DFT results

At the TASK level, orthorhombic indium sulfide (InS) in Pnnm (uniaxial strain ε = -1.5% along [100]) shows a hole effective mass (harmonic mean over directions) of 0.717 m_e.
According to r2SCAN+D3(BJ), monoclinic C$_{20}$H$_{8}$Se$_{2}$ in P2$_{1}$/c has a hole effective mass (harmonic mean over directions) of 3.636 m_e.
According to DFT-PBEsol, tetragonal Nb$_{2}$Ir$_{2}$GaBi intermetallic in I$\bar{4}$2d (using the Nb$_{2}$Co$_{2}$GaBi cell parameters) has a hole effective mass (harmonic mean over directions) of 0.380 m_e, a modulus of rigidity (Hill average) of 81.55 GPa, an E$_{VRH}$ of 226.1 GPa, an elastic tensor component C$_{11}$ of 426.4 GPa and an elastic tensor component C$_{12}$ of 283.0 GPa.
According to DFT-r2SCAN, rhombohedral ruthenium silver fluoride (RuAgF$_{6}$) in R$\bar{3}$ (uniaxial strain ε = +1.2% along [0001]) (remark: doubtful) has a hole effective mass (harmonic mean over directions) of 1.449 m_e.
At the r2SCAN+D3(BJ) level, trigonal indium gallium selenide (In$_{5}$Ga$_{3}$Se$_{8}$) in P3m1 shows a hole effective mass (harmonic mean over directions) of 0.330 m_e.
At the TPSS level, tetragonal sodium barium niobium oxide (Na$_{2}$BaNb$_{2}$O$_{7}$) in I4/mmm shows a hole effective mass (harmonic mean over directions) of 1.876 m_e.
According to SCAN, monoclinic Cd$_{2}$Zn$_{3}$S$_{2}$Te$_{3}$ in Cm has a hole effective mass (harmonic mean over directions) of 0.385 m_e.
In the lab, Si (Fd-3m) shows a hole mass of 0.49 m_e (300 K). At the mBJ level, hexagonal diamond Si shows a hole effective mass (harmonic mean over directions) of 0.307 m_e.
According to HSE06+D3(BJ), monoclinic C$_{2}$As$_{2}$F$_{12}$N$_{2}$Te$_{4}$ in P2$_{1}$/c (remark: doubtful) has a hole effective mass (harmonic mean over directions) of 4.352 m_e.
According to DFT-PBEsol, CsBi4Te6 in C2/m has a hole effective mass (harmonic mean over directions) of 0.111 m_e.
Measurements on unstrained Bi2Te3 (R-3m) find a hole mass of 0.2 m_e (300 K). According to DFT-r2SCAN, alpha-Bi$_{2}$Te$_{3}$ (uniaxial strain ε = +0.8% along [0001]) has a hole effective mass (harmonic mean over directions) of 0.181 m_e.
According to DFT-r2SCAN, trigonal SnGe$_{5}$Se$_{5}$Te in P3m1 has a hole effective mass (harmonic mean over directions) of 0.454 m_e.
At the rSCAN level, trigonal cesium potassium tin arsenide (CsKSn$_{2}$As$_{2}$) in P3m1 shows a hole effective mass (harmonic mean over directions) of 0.322 m_e.
According to HSE06+D3, orthorhombic N in Immm (pressure: 4.5 GPa) (remark: doubtful) has a hole effective mass (harmonic mean over directions) of 3.319 m_e.
According to SCAN, monoclinic Sr$_{6}$TeS$_{4}$Se in C2/m (pressure: 0.5 GPa) has a hole effective mass (harmonic mean over directions) of 0.541 m_e.
According to DFT-HSE06, Sc2O3 in Pbca (+1.2% biaxial strain in the (100) plane) (remark: doubtful) has a hole effective mass (harmonic mean over directions) of 1.333 m_e.
At the HISS level, C12H24N2S2 in P-1 (remark: doubtful) shows a hole effective mass (harmonic mean over directions) of 6.449 m_e.
According to HSE06+D3(BJ), C2N2O6S2 in C2/c (at 4.5 GPa) (remark: doubtful) has a hole effective mass (harmonic mean over directions) of 5.544 m_e.
According to vdW-DF, rhombohedral lithium calcium magnesium chloride (Li$_{2}$CaMgCl$_{6}$) in R3 has a hole effective mass (harmonic mean over directions) of 1.425 m_e.
At the DFT-r2SCAN level, LiTiRhPb in F-43m shows a hole effective mass (harmonic mean over directions) of 0.842 m_e, a modulus of rigidity (Hill average) of 46.57 GPa, an E$_{VRH}$ of 124.5 GPa, an elastic tensor component C$_{11}$ of 167.4 GPa and an elastic tensor component C$_{12}$ of 106.8 GPa.
According to DFT-PBEsol, orthorhombic copper cadmium mercury bromide (Cu$_{4}$CdHgBr$_{8}$) in Amm2 (remark: doubtful: the gap is so narrow that the bands may be inverted) has a hole effective mass (harmonic mean over directions) of 0.412 m_e.
According to DFT-HSE06, delafossite GaCuO$_{2}$ in R$\bar{3}$m (uniaxial strain ε = +0.75% along [11$\bar{2}$0]) (remark: doubtful) has a hole effective mass (harmonic mean over directions) of 2.175 m_e.
At the DFT (LDA) level, monoclinic SiBr$_{4}$ in C2/c (pressure: 8 GPa) (remark: doubtful) shows a hole effective mass (harmonic mean over directions) of 1.002 m_e.
According to r2SCAN+D3(BJ), ICl3 in P-1 (at 1.5 GPa) has a hole effective mass (harmonic mean over directions) of 1.989 m_e.
According to LMBJ, rhombohedral potassium silver arsenide (K$_{5}$AgAs$_{2}$) in R$\bar{3}$m (using the Rb$_{5}$AgAs$_{2}$ cell parameters) (remark: doubtful) has a hole effective mass (harmonic mean over directions) of 1.825 m_e.
According to DFT-r2SCAN, β-Li3TaO4 in C2/c (-3% uniaxial strain along [100]) (remark: doubtful) has a hole effective mass (harmonic mean over directions) of 1.881 m_e.
At the mTASK level, tetragonal GeS$_{2}$ in P4$_{2}$/nmc (pressure: 1 GPa) shows a hole effective mass (harmonic mean over directions) of 1.151 m_e.
At the r2SCAN+D3(BJ) level, Hf4ZrS6Se4 in P3m1 (at 1 GPa) shows a hole effective mass (harmonic mean over directions) of 0.340 m_e.
According to DFT (LDA), rhombohedral scandium aluminum nitride (ScAl$_{3}$N$_{4}$) in R3m (biaxially strained by -0.75% in the (11$\bar{2}$0) plane) has a hole effective mass (harmonic mean over directions) of 1.087 m_e.
According to LAK, rhombohedral lead cadmium telluride (PbCd$_{3}$Te$_{4}$) in R3m has a hole effective mass (harmonic mean over directions) of 0.620 m_e.
According to optB88-vdW, monoclinic C$_{6}$H$_{18}$BGaO in P2$_{1}$/c (pressure: 1 GPa) has a hole effective mass (harmonic mean over directions) of 3.767 m_e.
According to rev-vdW-DF2, rhombohedral ZnAs$_{2}$Te in R3m (biaxially strained by +0.5% in the (0001) plane) has a hole effective mass (harmonic mean over directions) of 0.238 m_e, a total energy per atom referenced to zero strain of 0.353 meV/atom and a direction-averaged in-plane stress σ$_{ip}$ (positive for tension) of 0.502 GPa.